DFT results

formula, space group, case, theory, remark, result
"OH adsorbed on Si0.5Ge0.5(100), with OH on each dimer's Si and H on its Ge, on alternate sides of the row", -, "non-dissociative adsorption, θ = 0.82 nm⁻²", r²SCAN+rVV10, one random arrangement of the alloy; a bond of the surface opens, net Bader charge of the adsorbate -0.84 e; VL shift upon adsorption 0.17 eV; absolute value of the Hirshfeld magnetic moment on the adsorbate 0.00 μ_B
one NH3 molecule on free-standing graphene with a 10-atom vacancy cluster (two fused rings) edged by 8 C-H groups (one H per rim carbon), -, -, rev-vdW-DF2 on r²SCAN+rVV10 geometries, "r2SCAN+rVV10 missed its lab check on the few such cases measured; partly strain, at r2SCAN+rVV10's lattice constant", ΔETS for permeation (vs. free gas) 0.062 eV; energy difference between the permeation transition state and the physisorbed state 0.37 eV
gaseous MoFCl3, -, name: trichlorofluoromolybdenum, binary-encounter-Bethe (BEB) theory on Hartree-Fock orbitals with an ωB97M-V threshold, not checked against measurements; Hartree-Fock's electronic state may differ from DFT's, total cross section for ionization by electron impact at 70 eV 13.4 Å²; total cross section for ionization by electron impact at 100 eV 13.2 Å²; total cross section for ionization by electron impact at 200 eV 10.7 Å²; total cross section for ionization by electron impact at 500 eV 6.42 Å²; total cross section for ionization by electron impact at 1000 eV 3.92 Å²
atomic boron adsorbed as a layer on Cu(111), -, slab cell with a surface area of 0.9 nm², rev-vdW-DF2, -, surface work function at 1.1 adsorbates/nm² 5.10 eV; average Bader charge per adsorbate at a coverage of 1.1 nm⁻² -0.08 e; surface work function at 23.3 adsorbates/nm² 5.06 eV; average Bader charge per adsorbate at a coverage of 23.3 nm⁻² -0.06 e
InGaZnO4 quenched into the amorphous state at 270 K ps⁻¹, -, "H atom (neighbours Zn at 1.79 Å (which has 4 O), In at 2.06 Å (4 O); nearest O at 2.43 and 2.52 Å) with the most spin in its sphere at interstitial H (charge 0; as H on metal; nearest metals Zn at 1.8 Å, In at 2.1 Å, In at 2.7 Å, Ga at 3.2 Å and In at 3.5 Å)", HSE06 on r²SCAN geometries, a learned potential made the glass; the structure isn't a minimum in HSE06; this form is never the stable one in HSE06, ¹H a_iso 785 MHz; smallest-magnitude principal value of the ¹H hyperfine tensor 782 MHz; middle eigenvalue of the ¹H hyperfine matrix (ordered by magnitude) 784 MHz; ¹H hyperfine interaction along the principal axis of strongest coupling 789 MHz
diamond cubic Si, Fd-3m, "complex of an interstitial F atom and an interstitial F atom, charge 0, C2h symmetry, local vibrational mode: the highest of 2 found about its light atoms", r2SCAN, further local modes may be missing, harmonic wavenumber 607 1/cm; harmonic wavenumber for a supercell of 64 lattice sites with single-k-point sampling 574 1/cm
Ru(0001) (clean surface), -, "methoxo(methyl)bis(methylcyclopentadienyl)hafnium adsorbed on a full inhibitor layer of butanal (bound by butanal → C4H7O* + ½ H2; 3.8 per nm²), in-plane cell area 1.57 nm²", transition-state theory on rev-vdW-DF2//r²SCAN+rVV10, not checked against measurements; with estimated vibrations, kB T² d ln k_des/dT for molecular desorption at 250 °C 0.59 eV; decadic logarithm of the molecular desorption rate constant in s⁻¹ at 150 °C 11.6; decadic logarithm of the molecular desorption rate constant in s⁻¹ at 250 °C 13.0
hydrogenated amorphous silicon carbonitride (SiCN:H) with 39% H (modelled as Si36N22C28H54), -, "reaction Si-N + HCl → Si-Cl + H-N of one molecule with one Si-N bond, at one 1.77 Å bond picked as typical, with the attacked Si bonded to 3 N and 1 C, and the leaving N to 3 Si at angles of 118° and 122° to the bond", PBE0-D3(BJ) on r²SCAN+rVV10 geometries, the glass is a bond-switching model; the molecule is no longer intact at the start, calculated zone-center band gap of the supercell with the intact molecule next to the reaction site 5.62 eV
"SiCl3I/C54-TiSi2(111) (Si-terminated, Si precoverage 8.8 nm⁻²)", -, slab cell with a surface area of 1.36 nm², RPBE//rev-vdW-DF2, the same calculation in rev-vdW-DF2 missed its lab check on clean surfaces, energy of adsorption (negative = exothermic) 0.28 eV; change in adsorption energy relative to the clean surface (positive = weaker binding) 0.03 eV
the gas-phase reaction SnMe3(nBu) → SnHMe3 + C4H8, -, C4H8: 1-butene, PBE0-D3(BJ), not checked against measurements, "enthalpy of reaction at 298 K 108.7 kJ mol⁻¹; entropy of reaction, ΔS_rxn (T = 298 K, P = 1 bar) 158 J/(mol K)"
the reaction NHNH* → NHN* + H* on Rh(211), -, -, r²SCAN+rVV10//rev-vdW-DF2, not checked against measurements; the slab's lower magnetic state isn't used, ΔE of reaction with adsorbates at infinite separation -0.31 eV
"P42/nmc HfO2 containing 6.25 cation% Y, 3.12 cation% Ti and compensating vacancies on 1.56% of O sites", -, "zero pressure, one Hf29Y2TiO63 SQS", LDA, the same calculation in r2SCAN+rVV10 missed its lab check, direction-averaged clamped-strain static permittivity 37.6; lowest eigenvalue of the clamped static dielectric tensor 22.5; intermediate principal clamped static permittivity ε^S 42.3; highest principal static k value at fixed strain 47.9